HSE06 hybrid DFT predicts that V<sub>5</sub>Ru<sub>2</sub>Fe (I4/mmm) (remark: doubtful: it includes the strain energy of another functional's geometry) has an E<sub>form</sub> of -0.23 eV per atom. revTPSS predicts that Pt<sub>2</sub>CoPdNi<sub>12</sub> (Fmm2) (remark: doubtful: it includes the strain energy of another functional's geometry) has an E<sub>form</sub> of 0.01 eV per atom. r2SCAN meta-GGA gives ScGaAl<sub>2</sub>N<sub>4</sub> (Pm) an E<sub>form</sub> of -1.40 eV per atom. OFR2 predicts that Mg<sub>2</sub>Rh<sub>5</sub>AlB<sub>2</sub> (P4/mbm) (remark: doubtful: it includes the strain energy of another functional's geometry) has an E<sub>form</sub> of -0.71 eV per atom. GGA-PBEsol predicts that LaY<sub>2</sub>Li<sub>2</sub>Ag (I4mm) has an E<sub>form</sub> of -0.01 eV per atom. SevenNet-0 (machine-learned potential) predicts that Fe<sub>6</sub>Ga<sub>4</sub>Si<sub>5</sub>Ge<sub>3</sub> (Amm2) has an E<sub>form</sub> of -0.27 eV per atom. rSCAN predicts that GaAl<sub>4</sub>N<sub>5</sub> (I-4) (remark: doubtful: it includes the strain energy of another functional's geometry) has an E<sub>form</sub> of -1.49 eV per atom. GGA-PBEsol gives NbRhCoGa (I-4m2) an E<sub>form</sub> of -0.47 eV per atom. r2SCAN meta-GGA predicts that Sn<sub>3</sub>GeCSi<sub>7</sub> (Cm) (remark: doubtful: it includes the strain energy of another functional's geometry) has an E<sub>form</sub> of 0.25 eV per atom. GGA-PBEsol gives VTlF<sub>2</sub> (R-3m) an E<sub>form</sub> of -1.61 eV per atom. GGA-PBEsol predicts that laurionite-type HPbOI has an E<sub>form</sub> of -1.05 eV per atom. BLYP gives Zr3CP (Cmcm) (remark: doubtful: it includes the strain energy of another functional's geometry) an E<sub>form</sub> of -1.08 eV per atom.